## FeB-type TiSi, shear strain of +6.75% between the [001] and [010] directions
HSE12s results
DOS within ~0.2 eV of E_F: 0.216 states/eV per atom

## tetragonal Co3RhTi4 [P4/mmm, no. 123]
r2SCAN meta-GGA results
DOS within ~0.2 eV of E_F: 0.758 states/eV per atom
spin polarization P close to the Fermi level: 58.40 %
maximum atom-resolved spin moment: 1.462 μB

## rock-salt ZrN, shear strain of +1.5% between the [001] and [110] directions
DFT (PBEsol) results
DOS within ~0.2 eV of E_F: 0.324 states/eV per atom
average Fermi velocity: 10.32 10⁵ m/s
strain energy per atom: 0.833 meV atom⁻¹
shearing stress (τ): 1.627 GPa

## Hf4Si2CN [P-3m1]
revTPSS results
DOS within ~0.2 eV of E_F: 0.323 states/eV per atom